First-principles data

## F-43m GaP(110) on F-43m ZnS(110)
r²SCAN+rVV10 with HSE06 band edges results
VBM of GaP relative to ZnS: 1.13 eV
experimental value: the interface of ZnS with GaP: valence band offset = 0.83 eV (GaP's edge is the higher)

## Pna21 MgGeN2(010) on Fd-3m MgIn2S4(100)
r²SCAN+rVV10 with HSE06 band edges results
VBM of MgGeN2 relative to MgIn2S4: 0.00 eV
CBM of MgGeN2 relative to MgIn2S4: 1.44 eV

## interface between crystalline HfNbC2 and a-Al2O3
r²SCAN with HSE06 band edges results
remark: a learned potential made the glass; doubtful
ΦBp: 4.443 eV

## TiSi(101)/Si(001) interface with interstitial H, areal density 1.69 × 10¹⁴ cm⁻²
hybrid DFT (HSE06) results
remark: an idealized interface; the same calculation in r2SCAN failed its lab check
energy of the interstitial configuration in the interior of silicon, measured from the primary interface site: 1.56 eV
energy at an interstitial site in the interface with respect to the main interfacial site: -0.01 eV
ΔE (interstitial in TiSi interior minus main interface site): 0.00 eV